Computed values

B2NP (R3m) by r2SCAN => vt (polycrystal) 7.871 km/s, θD from the mean sound velocity 1249 K
Rb3KN4F2 (Cm) by PET-MAD-S 1.6 (machine-learned potential) => vt (polycrystal) 1.889 km/s, θD from the mean sound velocity 228.7 K